Q: What does r2SCAN with HSE06 band edges give for a vacant antimony site (VSb) in La₃Cu₃Sb₄ (I4̄3d, #220) (in the growth that favours it most)?
A: The formation energy at the VBM for charge state -1 is 2.69 eV and the formation energy at the VBM for charge state -2 is 3.69 eV.

Q: What does DFT-r2SCAN give for a neutral vacant manganese site (VMn) in MnPt (P4/mmm, #123) (Mn-rich)?
A: The ΔE_f without atomic relaxation is 2.15 eV and the net magnetic moment change Δμ is 4.9 Bohr magnetons.

Task: estimate the DFT-r2SCAN result for a (510)-oriented surface of Cu₅Zn₂Ga₂ (C2/m, #12) (terminated by Ga over Cu₅Zn₂).
Answer: azimuthally averaged tensile surface stress 1.0 N/m

Task: estimate the DFT-r2SCAN result for the (100) surface of B11 TiAg (P4/nmm) (ending in TiAg over TiAg).
Answer: E_surf 1.82 J/m2

Q: What does DFT-HSE06 give for La on Zr's site next to Y on Zr's site in ZrSiO4 (I41/amd) (remark: a lower state of La_Zr–Y_Zr(+1) may be missing)?
A: The complex binding energy for Fermi level at the valence band maximum (isolated defects minus complex) is 0.22 eV.

Task: estimate the DFT-r2SCAN result for a (110)-oriented surface of Co₂CrGa Heusler alloy (terminated by Co₂CrGa over Co₂CrGa).
Answer: outward shift δz of outer Cr atoms with respect to mid-slab -0.06 Å, outward shift δz of outer Ga atoms with respect to mid-slab -0.01 Å and outward shift δz of outer Co atoms with respect to mid-slab 0.04 Å

Task: estimate the r2SCAN+rVV10 with HSE06 band edges result for a vacant scandium site (VSc) in ScInS₃ (Cmc2₁, #36) (remark: further charges may be stable).
Answer: (2-/3-) defect level above the top of the valence band 1.27 eV and (2-/3-) defect level below the bottom of the conduction band 1.40 eV

Task: estimate the DFT-r2SCAN result for the (10-10) surface of YbZn2As2 (P-3m1) (ending in half a plane of Yb over ZnAs).
Answer: E_surf 0.88 J/m2

Task: estimate the DFT-HSE06 result for the (100) surface of Tl3VSe4 (I-43m) (ending in 2 Se over Tl3V, from the bulk band edges).
Answer: E_vac − E_VBM 6.42 eV

Q: What does DFT-HSE06 give for the hydrogen interstitial (Hᵢ) in BaTe₃ (P4̄2₁m, #113)?
A: The (+/-) defect level above the top of the valence band is 0.91 eV and the (+/-) defect level below the bottom of the conduction band is 0.59 eV.

Q: What does DFT-r2SCAN give for a (001)-oriented surface of ThCr₂Ge₂ (I4/mmm, #139) (terminated by half a layer of Th over Ge)?
A: The E_surf is 1.69 J/m2.

Q: What does DFT-HSE06 give for chlorine on the oxygen site (ClO) in witherite (BaCO₃) (site 4c at 0.09 0.25 0.6)?
A: The (+/0) defect level above the top of the valence band is 3.14 eV, the (+/0) defect level below the bottom of the conduction band is 3.13 eV, the (0/-) defect level above the top of the valence band is 3.73 eV and the (0/-) defect level below the bottom of the conduction band is 2.54 eV.